At the r2SCAN meta-GGA level, tetragonal NdOsSi$_3$ (I4mm, #107) shows a calculated density of 7.78 g/cm^3, an energy above the lowest-energy combination of other phases of 16 meV/atom and a total DOS at the Fermi energy of 0.34 per eV per atom.
According to HSE06+D3, rhombohedral GaAlS$_3$ (R-3m, #166) has a heat of formation of -1.01 eV per atom.
According to r2SCAN+rVV10, tetragonal BaIn$_2$GeTe$_6$ (I422, #97) has a mean atomic volume of 37.2 Å³/atom.
At the r2SCAN meta-GGA level, KH2PO4 (Fdd2) shows an E$_{ST}$(h⁺) of 1.74 eV and a hole polaron level above the VBM of 3.70 eV.
At the r2SCAN meta-GGA level, L21 ScPt$_2$In shows a calculated density of 13.02 g/cm^3, an energy above the lowest-energy combination of other phases of 12 meV/atom, an atomisation energy per atom of 5.44 eV per atom and a total DOS at the Fermi energy of 0.43 per eV per atom.
According to r2SCAN meta-GGA, monoclinic VNi$_2$Pd$_4$Pt$_3$ (P2/m, #10) has a mean atomic volume of 14.1 Å³/atom.
According to HSE06 hybrid DFT, Pb2SCl2 (P-3m1) has a theoretical energy band gap of 2.33 eV.
According to r2SCAN meta-GGA, hexagonal Cu$_2$Zn$_2$S$_3$ (P-6m2, #187) has a calculated density of 4.33 g/cm^3 and an atomisation energy per atom of 3.35 eV per atom.
At the r2SCAN meta-GGA level, monoclinic Na$_5$C$_2$H$_3$Cl$_5$ (P2/m, #10) shows a mean atomic volume of 17.4 Å³/atom.
At the r2SCAN meta-GGA level, tetragonal yttrium oxide chloride (P4/nmm, #129) (face: (0 0 1)) shows an A({001})/A$_{total}$ from the Wulff construction of 68 %.
At the HSE06 hybrid DFT level, orthorhombic LiCe$_2$N$_3$ (Immm, #71) shows a theoretical smallest direct gap of 2.35 eV.
At the r2SCAN meta-GGA level, an orthorhombic ThIrGe$_2$(131) slab (Cmcm, #63) (remark: on (131), nearest to Ir and Th) shows a r²SCAN co-adsorption energy of adjacent CH$_4$ fragments of 0.79 eV.
According to r2SCAN meta-GGA, a tetragonal BaRu$_2$AsP(001) slab (P4/mmm, #123) has a work function Φ of 1.41 eV.
At the r2SCAN meta-GGA level, SmNi4Sb (Cmmm) shows a heat of formation of -0.39 eV per atom.
According to r2SCAN+rVV10, tetragonal Ba$_3$ZnON$_2$ (P4/mmm, #123) has a heat of formation of -1.27 eV per atom.
According to VASP (RPBE), Cu$_3$Pd-covered Pd(111) subjected to +0.8% strain at T = 90 °C has an energy change of the most favourable swap with the second atomic layer of -0.25 eV, an adsorption energy per adsorbed CO of -1.39 eV, a M–CO stretching frequency of atop CO of 442 cm⁻¹ and a stretching frequency ν(C–O) for top-site CO of 2052 cm⁻¹.
According to r2SCAN+rVV10, rhombohedral Ga$_2$PTe (R3m, #160) has a mean atomic volume of 25.2 Å³/atom.
According to r2SCAN+rVV10, triclinic Re$_3$Se$_4$Cl (P-1, #2) has a magnetic moment of 0.00 μ_B/atom.
At the r2SCAN+rVV10 level, monoclinic ZnSO$_4$·H$_2$O (C2/c, #15) shows an E$_{ST}$(h⁺) of 0.71 eV and a hole polaron level above the VBM of 2.11 eV.
According to HSE06 hybrid DFT, trigonal LiBiWO$_6$ (P312, #149) has a theoretical smallest direct gap of 2.43 eV.
At the r2SCAN meta-GGA level, AlMoReO8 (P21/m) shows a calculated density of 4.57 g/cm^3, an energy above the lowest-energy combination of other phases of 6 meV/atom and an atomisation energy per atom of 5.80 eV per atom.
According to r2SCAN+rVV10, orthorhombic PbSe (lead(II) selenide) (Cmcm, #63) has an exfoliation energy (E$_{exf}$) of 28.9 meV/Å^2 and an E$_{exf}$ (no vdW term) of 12.4 meV/Å^2.
At the r2SCAN meta-GGA level, Ba2ZrTiO6 (Fm-3m) shows a calculated density of 6.16 g/cm^3, an energy above the lowest-energy combination of other phases of 1 meV/atom and an atomisation energy per atom of 6.65 eV per atom.
According to r2SCAN meta-GGA, a NaCl-type ZrSe(211) slab (remark: perhaps lowered by a distortion) has a surface energy of 0.20 J/m².